Simulation summary

When the reaction SiH3Cl* → SiH3* + Cl* on Si-terminated tetragonal WSi2(112) precovered with 9.6 CO per nm² (1.24 nm² cell) is calculated with harmonic transition-state theory on rev-vdW-DF2 (remark: this method missed its lab check on clean surfaces' barriers; the surface itself rearranges; the layer rearranges into a lower form than its reference; an adsorbed state may be short-lived; the layer has a lower arrangement that the search missed; counts from the reactant's rearranged layer; the top may be too high, as its layer is in a higher form than the reactant's; the search may have missed a lower arrangement of the layer; may include a further rebuilding of the surface; the layer is metastable), the log10 kf(200 °C) in s⁻¹ is -3.0, the log10 kf(300 °C) in s⁻¹ is -0.5 and the log10 kf(400 °C) in s⁻¹ is 1.3. We ran rev-vdW-DF2 on an ordered monolayer of the carboxylic acid C12H24O2 (R-COOH → RCOO* + H*, R = undecyl, H* on a surface anion) on pristine AlN(10-10) (2.59 molecules/nm², 2 per cell) (remark: this kind of calculation missed its lab check) and found that its d_SAM (top uncoated-surface atom to top adsorbate atom, excl. H) is 9.4 Å. When an O atom (bonded to 3 In; to 3 In and 1 Zn without the defect; 3.76 Å from the defect) at an O vacancy holding two H (charge +2; as one H on metal and a hydroxyl; the missing O was bonded to 1 In and 3 Zn; nearest metals In at 1.9 Å, Zn at 2.2 Å, Zn at 2.2 Å, Zn at 2.3 Å and In at 3.3 Å) in a-In-Zn-O (cation ratio In:Zn = 1:3) is calculated with DFT-r2SCAN (remark: not checked against measurements; a learned potential made the glass; without the cell's charged background, about 0.2 eV higher per unit of positive charge; with the core hole its sign may differ), the O 1s XPS binding energy shift (initial-state approximation) referenced to the mean of all O sites in the defect-free film is -0.07 eV and the O 1s binding energy shift in the initial-state approximation, relative to the same atom without the defect is 0.40 eV. When solute Ca at a Σ = 3 (110) twist boundary in BCC Mo (replacing Mo at the most open boundary site, coverage of one solute atom per 0.84 nm²) is calculated with DFT-r2SCAN (remark: this method missed its lab check), the dopant or impurity segregation energy, bulk Mo substitutional site as zero (negative if trapped) is 0.03 eV.